First-principles data

With PBEsol, we obtain for YSc4Ru5 in P4/mmm a calculated energy gap of 0.0 eV.
Calculations on SrLiSb in P63/mmc with WC yield a m_h* (harmonic average over directions) of 0.174 mₑ, an isotropic shear modulus μ (Hill approximation) of 30.69 GPa, a Hill-averaged Young's modulus of 72.03 GPa, an elastic tensor component C11 of 86.99 GPa and an elastic tensor component C12 of 15.26 GPa.
Calculations on Sc₂MnIr₂NiAl₂ in P4̄m2 with PET-OMat-S (machine-learned potential) yield an isotropic shear modulus μ (Hill approximation) of 41.33 GPa, a Hill-averaged Young's modulus of 112.5 GPa, an elastic tensor component C11 of 210.2 GPa, an elastic tensor component C12 of 75.50 GPa, an elastic tensor component C13 of 128.8 GPa and an elastic tensor component C33 of 137.6 GPa.
Calculations on AuSbTe₂ in Amm2 with HSE06 (remark: doubtful: it includes the strain energy of another functional's geometry) yield a ΔE_f of 0.0 eV/atom.